Computed values

[r2SCAN meta-GGA] TiIrP (space group F-43m, #216), at 2 GPa (remark: without LO-TO splitting): ω_max(Γ) = 298 1/cm
[r2SCAN meta-GGA] PbGeO4 (space group Pnc2, #30) (remark: without LO-TO splitting): ω_max(Γ) = 723 1/cm